DFT results

According to B3LYP-D4/C-PCM with 12 explicit outer waters, the neutral complex [WO(C4H4O6)(OH)2(H2O)] in water (octahedral, singlet, ligand bound by 1 alcohol O and 1 carboxyl O, protonated at alcohol O and carboxyl O; ligand, in any protonation state: L-tartrate) has a total number of HBs accepted from the outer solvating waters of 6. At the B3LYP-D4/C-PCM with 12 explicit outer waters level, aqueous-phase [MoO2(C2H2O3)(OH)(H2O)]− (octahedral, singlet, ligand bound by 1 alcohol O and 1 carboxyl O; ligand, in any protonation state: glycolate) shows a total number of HBs accepted from the outer solvating waters of 7. According to B3LYP-D4/C-PCM with 12 explicit outer waters, the neutral complex [MoO2(C9H6NO)(OH)(H2O)] in water (octahedral, singlet, ligand bound by 1 phenolic O and 1 ring N; ligand, in any protonation state: 8-hydroxyquinolinate) has a total number of HBs accepted from the outer solvating waters of 2. At the B3LYP-D4/C-PCM with 12 explicit outer waters level, the aqueous species MoO2(C4H3O6)(OH)(H2O)²⁻ (octahedral, singlet, ligand bound by 1 alcohol O and 1 carboxyl O, protonated at alcohol O; ligand, in any protonation state: L-tartrate) shows a total number of HBs accepted from the outer solvating waters of 9.